With DFT (r2SCAN), we obtain for the (112) facet of CsBS₂ [Immm, orthorhombic] a surface energy σ of 0.07 J m⁻².